Computed values

Compound & Space group & Case & Method & Remark & Average DOS within approximately ±0.4 eV of the Fermi level [states/eV per atom] \\
\hline
monoclinic TaWMo2Se8 & Cm, No. 8 & neutral interstitial Mo, simulation box of 24 atoms & optB88-vdW & doubtful: the cells may differ in a second way, such as a distortion that only some of them made, so their differences needn't come from the stated change & 0.258 \\
Ta4Nb & I4/m & - & TM & - & 1.339 \\